Simulation summary

[r2SCAN+U+rVV10] TlFeBr4 (I41/amd): occupied Br 4p band center relative to the valence band maximum = -1.40 eV
[r2SCAN+U] strontium titanium oxide (SrTi4O8) (P-1): elastic tensor component C11 = 268 GPa, elastic tensor component C12 = 46.2 GPa, elastic tensor component C13 = 28.3 GPa, elastic tensor component C22 = 222 GPa, elastic tensor component C23 = 34.8 GPa, elastic tensor component C33 = 111 GPa